Simulation summary

[PET-MAD-S 1.6 (machine-learned potential)] Li2MgSnGe2 (R3m, no. 160) (remark: without LO-TO splitting): highest zone-center phonon = 321 cm⁻¹
[GGA-PBE] hexagonal diamond Si (P63/mmc), neutral Si vacancy, 36-atom cell, from the pure elements (remark: doubtful: it includes the strain energy of another functional's geometry): formation energy = 3.44 eV; vs measured: Si (Fd-3m): vacancy formation energy = 3.6 eV (error 0.2 eV)
[r²SCAN] HfTe2 (P-3m1), sheet, 5 layers: density of states within about 0.2 eV of the Fermi level = 0.215 states/eV per atom
[GGA-PBEsol] HfTaCN (R3m, no. 160), neutral Hf-on-Ta antisite (Hf_Ta), 28-atom cell: mean outward shift of the defect site's first shell of neighbours = 0.017 Å, largest shift of a host atom = 0.025 Å